Crystal; Space group; Case; Method; Remark; Result
wurtzite-derived CdGeN₂; -; -; GW (G₀W₀@r2SCAN); -; computed band gap 2.2 eV
Pb₃O₄; Pbam, no. 55; Ru(Pb) (site 2 of 2), 1 in every 12 substituted; MACE-MPA-0 (machine-learned potential); -; substitution energy 1.9 eV
CdInPS; R3m, no. 160; (112̄0) slab, film 4.1 angstroms in thickness; hybrid DFT (HSE06); -; "mean distance to the nearest neighbour 2.472 Å; distance between the film's outermost nuclei 2.679 Å; shortest distance between two atoms 2.461 Å"
Ca2Zn2PS2Cl; Imm2; -; OFR2; doubtful: it includes the strain energy of another functional's geometry; formation energy -1.2 eV per atom